Simulation summary

| Formula | Symmetry | System | Theory | Remark | Result |
|---|---|---|---|---|---|
| trigonal Ge$_{2}$Sn (10$\bar{1}$1) | P$\bar{3}$m1 | H-terminated 3.5 Å slab | DFT (PBE) | - | distance between the film's outermost nuclei other than H 0.935 Å; shortest distance between two atoms other than H 2.484 Å |
| As$_{2}$Br$_{2}$NbV | - | nanosheet | optB86b-vdW | - | magnetic moment 0.17 μB per atom |
| trigonal Mg$_{4}$N$_{8}$Si$_{3}$Sn | P3m1 | - | DFT (PBE) | doubtful | mean electronic relative permittivity 5.372; long-wavelength refractive index (mean over directions) 2.318 |
| rhombohedral CoNiPd$_{2}$ | R3m | - | WC | - | magnetic moment 0.81 μB per atom |